Calculations on Gd2B3C2 [Cmmm] with r²SCAN yield a magnetization M of 2.1 μB per atom. With PBEsol, we obtain for a vanadium dopant on a Ti site (site 2 of 2) in Ti2Ir3Rh3 [P-6m2] (1 in every 6 substituted) a substitution energy E_sub of 0.8 eV. With rVV10, we obtain for the V_{Cl}^0 defect (2-fold site) in GeFCl [P1] (relative to the pure elements, supercell of 36 atoms) an E_f of 3.1 eV. Calculations on HfCoSi3(100) surface [Cmmm] (3.8 Å thick) with vdW-DF-cx yield a workfunction of 4.6 eV.